DFT results

triclinic ReAu<sub>2</sub>Cl<sub>8</sub> (P-1) by HSE06 hybrid DFT -> computed least direct gap 0.97 eV
FrVOCl4 (C2) by r²SCAN+U+rVV10 -> hole mass (at 4° from c) 1.6 m_e, hole mass (at 4° from the normal to the bc plane) 5.3 m_e, hole mass (along b) 22 m_e
orthorhombic InNbTi<sub>2</sub> (Cmcm) by r2SCAN meta-GGA -> absorption of a small sphere in water (400 to 700 nm) 13 μm²/μm³, absorption of a small sphere in water (700 to 1350 nm) 5.2 μm²/μm³
trigonal Ti<sub>2</sub>PuBa<sub>3</sub>O<sub>9</sub> (P-3m1) by r²SCAN+U -> mean Bader basin volume (Ba) 21.8 Å³, mean Bader basin volume (Pu) 15.1 Å³, mean Bader basin volume (Ti) 6.9 Å³, mean Bader basin volume (O) 13.0 Å³
TlHI2 (P21/c) by r²SCAN+rVV10 -> band centre from the valence band top (filled shells, I 5p) -1.63 eV
tetragonal Ir<sub>2</sub>Ta<sub>2</sub>Ca (I4/mmm) by r2SCAN meta-GGA -> electrons per atom (filled shells, Ta 5d) 4.0, band centre from the Fermi level (filled shells, Ta 5d) -3.05 eV, electrons per atom (filled shells, Ir 5d) 7.9, band centre from the Fermi level (filled shells, Ir 5d) -3.86 eV
monoclinic Fe<sub>5</sub>Ge<sub>2</sub> (C2/m) by r2SCAN meta-GGA -> shear modulus 55.4 GPa, Young's modulus 147 GPa, Poisson ratio 0.33, density 8.06 g/cm³, hydrostatic bulk modulus 142 GPa, universal anisotropy index 3.3
rhombohedral ordered K<sub>0.5</sub>Li<sub>0.5</sub>PaS<sub>3</sub> (R3) by r²SCAN+rVV10 shifted to the HSE06 gap -> refractive index at 589 nm (across c) 3.05, refractive index at 589 nm (along c) 3.09
cubic Zr<sub>4</sub>Sb<sub>3</sub> (I-43d) by r2SCAN meta-GGA -> mean Bader basin volume (Zr) 17.2 Å³, mean Bader basin volume (Sb) 30.9 Å³
rhombohedral chromium(III) chloride (R-3) by r²SCAN+U+rVV10 -> bulk modulus 24 GPa
monoclinic IrNd<sub>2</sub>LiO<sub>6</sub> (P2<sub>1</sub>/c) by HSE06 hybrid DFT (remark: 4f levels left out) -> computed band gap 1.55 eV
monoclinic NiY<sub>2</sub>Si (P2<sub>1</sub>/m) by r2SCAN meta-GGA -> bulk modulus 81 GPa
Fr5AgPoO2 (P4/mmm) by r²SCAN+rVV10 -> distance to the next valence band 0.00 eV
monoclinic IrLaCa<sub>3</sub> (C2/m) by r2SCAN meta-GGA -> absorption of a small sphere in water (400 to 700 nm) 33 μm²/μm³, absorption of a small sphere in water (700 to 1350 nm) 7.6 μm²/μm³
triclinic WCa<sub>2</sub>N<sub>3</sub> (P-1) by r2SCAN meta-GGA -> cohesive energy with spin-orbit coupling 5.46 eV/atom
tetragonal GaNiFe<sub>2</sub> (I4/mmm) by r2SCAN meta-GGA -> field gradient Vzz (Fe) 4.41 ×10²¹ V/m², field gradient's asymmetry (Fe) 0.00, field gradient Vzz (Ni) -1.83 ×10²¹ V/m², field gradient's asymmetry (Ni) 0.00, quadrupole coupling size (Ni) 7.17 MHz, highest NQR line (Ni) 3.58 MHz
RbK3P2O7 (C2221) by r²SCAN shifted to the HSE06 gap -> refractive index at 589 nm (along a) 1.53, refractive index at 589 nm (along b) 1.54, refractive index at 589 nm (along c) 1.53
Bi2SnTe4 (R-3m) by r²SCAN+rVV10 shifted to the HSE06 gap -> computed onset above band gap 0.18 eV, onset of direct absorption at 10 per μm 1.17 eV, direct absorption at 589 nm 100 per μm, efficiency of an ideal solar cell 0.5 μm thick by direct absorption 24.2 %
monoclinic CeTlK<sub>2</sub>Cl<sub>6</sub> (P2<sub>1</sub>/c) by r²SCAN+U -> electron density of states mass 21 m_e, effective density of conduction states at 300 K 2.5e+21 per cm³, distance to the next conduction band of its spin 0.00 eV, distance to the conduction bottom of the other spin 0.83 eV, hole density of states mass 24 m_e, effective density of valence states at 300 K 2.9e+21 per cm³
Zn4OF6 (P63mc) by r2SCAN meta-GGA -> nearest neighbours (Zn–O) 1.86 Å, nearest neighbours (Zn–F) 1.98 Å
tetragonal PdMnCaAs<sub>2</sub> (I-4m2) by r2SCAN meta-GGA -> interband ε2 (3 eV) 10, interband ε2 (5 eV) 6.3
monoclinic zinc arsenate (P2<sub>1</sub>/c) by r2SCAN meta-GGA -> bulk over shear modulus 2.72, longitudinal sound speed 4.91 km/s, transverse sound speed 2.44 km/s, mean sound speed 2.74 km/s, Debye temperature 344 K, minimum lattice thermal conductivity 0.97 W/(m K)
tetragonal CoMnLaC<sub>2</sub> (I-4m2) by r2SCAN meta-GGA -> formation energy -0.17 eV per atom
rhombohedral PaCeO<sub>4</sub> (R-3m) by r2SCAN meta-GGA -> electrons per atom (filled shells, Pa 5f) 1.5, band centre from the valence band top (filled shells, Pa 5f) -4.81 eV, electrons per atom (filled shells, O 2p) 4.6, band centre from the valence band top (filled shells, O 2p) -5.17 eV